Task: estimate the r²SCAN+U result for Ca$_{2}$CoFeO$_{6}$ (space group P-1).
Answer: Co–O nearest-neighbor distance 1.83 Å, Fe–O nearest-neighbor distance 1.86 Å and Ca–O nearest-neighbor distance 2.31 Å

Task: estimate the r²SCAN+rVV10 result for IrPdSb$_{6}$ (space group C2/m).
Answer: (ρλ)_max (worst transport axis) 42.5 ×10⁻¹⁶ Ω m²

Q: What does r²SCAN+rVV10 give for NaAuH$_{3}$ (space group P-1)?
A: The electron density-of-states effective mass is 0.91 m_0, the CB effective density of states at 300 K is 2.2e+19 per cm³, the gap to the next-higher conduction band is 0.41 eV, the m$_{h}$* is 0.62 m_0, the DOS effective mass m*$_{DOS}$ (holes) is 2.6 m_0 and the N$_{v}$ at 300 K is 1e+20 per cm³.

Task: estimate the r²SCAN+rVV10 result for Mn$_{2}$Ga$_{2}$S$_{5}$ (space group P-3m1).
Answer: band center ε_3p − E$_{VBM}$ of occupied S states -3.90 eV